Crystal	Space group	Case	measured	Theory	Result
NiSi9	R-3m, No. 166	-	-	r2SCAN	ρ 2.81 g/cc; energy relative to the most stable decomposition products 25 meV/atom; cohesive energy (E_coh) 4.75 eV per atom; DOS(EF) 0.13 per eV per atom
Ba2AuBi	Fm-3m, No. 225	-	-	r²SCAN+rVV10	ρ 7.97 g/cc; energy relative to the most stable decomposition products 24 meV/atom; cohesive energy (E_coh) 3.73 eV per atom
Ca2Cu2Si	C2/c	-	-	r2SCAN	ρ 4.01 g/cc; energy relative to the most stable decomposition products 27 meV/atom; cohesive energy (E_coh) 3.65 eV per atom; DOS(EF) 0.25 per eV per atom
Cr2Ga3Si	Fmmm	-	-	r2SCAN	ρ 5.87 g/cc; energy relative to the most stable decomposition products 169 meV/atom; cohesive energy (E_coh) 3.34 eV per atom; DOS(EF) 0.39 per eV per atom
WO2	P63/mmc	-	WO2 (P21/c): density 10.8 g/cm³; WO2 (monoclinic, P21/c): cohesive energy 6.6854 eV per atom (0 K)	r²SCAN+rVV10	ρ 10.54 g/cc; cohesive energy (E_coh) 6.79 eV per atom
CoBr2	I-42d, No. 122	-	CoBr2 (P-3m1): cohesive energy 3.1 eV per atom; CoBr2 (hexagonal, P-3m1): density 4.91 g/cm³ (298 K)	r²SCAN+rVV10	ρ 4.34 g/cc; energy relative to the most stable decomposition products 32 meV/atom; cohesive energy (E_coh) 3.25 eV per atom
ScNbF7	P2_1, No. 4	-	-	r²SCAN+rVV10	ρ 3.96 g/cc; energy relative to the most stable decomposition products 7 meV/atom; cohesive energy (E_coh) 5.62 eV per atom
Ag3Sn5Bi2	P4/mmm, No. 123	-	-	r²SCAN+rVV10	ρ 8.71 g/cc; energy relative to the most stable decomposition products 149 meV/atom; cohesive energy (E_coh) 3.04 eV per atom; DOS(EF) 0.44 per eV per atom
Tl2InTaS5	I4/m	-	-	r2SCAN	ρ 6.09 g/cc; energy relative to the most stable decomposition products 68 meV/atom; cohesive energy (E_coh) 4.03 eV per atom
HfRu2Te6	Pc, No. 7	-	-	r²SCAN+rVV10	ρ 8.36 g/cc; cohesive energy (E_coh) 4.46 eV per atom; DOS(EF) 0.051 per eV per atom
Zr2CoSi	P2_1/m, No. 11	no spin	-	r2SCAN	ρ 6.46 g/cc; cohesive energy (E_coh) 5.80 eV per atom; DOS(EF) 0.934 per eV per atom
Ba3Sn3Bi4	Cmmm, No. 65	-	-	r2SCAN	ρ 7.41 g/cc; energy relative to the most stable decomposition products 131 meV/atom; cohesive energy (E_coh) 3.06 eV per atom; DOS(EF) 0.55 per eV per atom
NaIrSi	P4/nmm, No. 129	-	-	r²SCAN+rVV10	ρ 7.19 g/cc; energy relative to the most stable decomposition products 12 meV/atom; cohesive energy (E_coh) 5.03 eV per atom; DOS(EF) 0.18 per eV per atom
NaBaV2O5	P4/mmm	-	-	r2SCAN	ρ 5.18 g/cc; energy relative to the most stable decomposition products 186 meV/atom; cohesive energy (E_coh) 5.53 eV per atom; DOS(EF) 0.23 per eV per atom
AgBi2Te4	R-3m	-	-	r²SCAN+rVV10	ρ 7.89 g/cc; energy relative to the most stable decomposition products 39 meV/atom; cohesive energy (E_coh) 2.78 eV per atom; DOS(EF) 0.71 per eV per atom
CoNb4SiTe2Se2	Ibam	-	-	r²SCAN+rVV10	ρ 6.45 g/cc; energy relative to the most stable decomposition products 102 meV/atom; cohesive energy (E_coh) 5.41 eV per atom; DOS(EF) 0.16 per eV per atom
ZnGa2HfS6	P1, No. 1	-	-	r²SCAN+rVV10	ρ 4.57 g/cc; energy relative to the most stable decomposition products 24 meV/atom; cohesive energy (E_coh) 4.43 eV per atom
BiTi2O5	C2/m, No. 12	-	-	r²SCAN+U+rVV10	ρ 5.75 g/cc; energy relative to the most stable decomposition products 88 meV/atom
MnCo2As	P4/nmm, No. 129	-	-	r2SCAN	ρ 7.78 g/cc; energy relative to the most stable decomposition products 21 meV/atom; cohesive energy (E_coh) 4.12 eV per atom; DOS(EF) 0.56 per eV per atom
AlF	P321, No. 150	-	-	r2SCAN	ρ 2.98 g/cc; energy relative to the most stable decomposition products 63 meV/atom; cohesive energy (E_coh) 4.75 eV per atom; DOS(EF) 0.11 per eV per atom
CuZnO2	Cmmm	-	-	r²SCAN+U	ρ 6.92 g/cc
NiIn2Sb3	P3, No. 143	-	-	r²SCAN+rVV10	ρ 6.37 g/cc; energy relative to the most stable decomposition products 67 meV/atom; cohesive energy (E_coh) 3.26 eV per atom; DOS(EF) 0.16 per eV per atom
Zn5N3	R-3m, No. 166	-	-	r²SCAN+rVV10	ρ 5.90 g/cc; energy relative to the most stable decomposition products 48 meV/atom; cohesive energy (E_coh) 2.87 eV per atom; DOS(EF) 0.14 per eV per atom
La2Be2GeSi	P6_3mc, No. 186	-	-	PBEsol	ρ 5.50 g/cc; energy relative to the most stable decomposition products 11 meV/atom; DOS(EF) 0.84 per eV per atom
wurtzite HgSe	-	-	HgSe (F-43m): cohesive energy 1.82 eV per atom (298 K); HgSe (cubic, F-43m): density 8.21 g/cm³ (298 K)	r2SCAN	ρ 7.85 g/cc; energy relative to the most stable decomposition products 9 meV/atom; cohesive energy (E_coh) 1.75 eV per atom; DOS(EF) 0.01 per eV per atom
SbO(AsO4)	P212121	no spin	-	r²SCAN+rVV10	ρ 4.69 g/cc; cohesive energy (E_coh) 4.31 eV per atom
InVO4	I4_1/a, No. 88	-	InVO4 (phase not stated): density 4.61 g/cm³ (crystalline phase)	r2SCAN	ρ 5.81 g/cc; energy relative to the most stable decomposition products 48 meV/atom; cohesive energy (E_coh) 5.29 eV per atom
RaRhCuH6	P2_1/c, No. 14	-	-	r2SCAN	ρ 6.60 g/cc; energy relative to the most stable decomposition products -10 meV/atom; cohesive energy (E_coh) 3.12 eV per atom
Fe2AuAs	Cm	-	-	r²SCAN+rVV10	ρ 10.93 g/cc; energy relative to the most stable decomposition products 83 meV/atom; cohesive energy (E_coh) 4.17 eV per atom; DOS(EF) 0.45 per eV per atom
Mn3C6N8S3	P-6, No. 174	-	-	r²SCAN+U+rVV10	ρ 2.53 g/cc; energy relative to the most stable decomposition products 305 meV/atom
Mn3(SCN)2S2	C2/m, No. 12	-	-	r²SCAN+rVV10	ρ 2.78 g/cc; cohesive energy (E_coh) 4.56 eV per atom; DOS(EF) 0.148 per eV per atom
NbSe3	P2_1/m, No. 11	no spin	NbSe3 (monoclinic, Pm): density 6.406 g/cm³	r²SCAN+rVV10	ρ 6.41 g/cc; cohesive energy (E_coh) 4.49 eV per atom; DOS(EF) 0.30 per eV per atom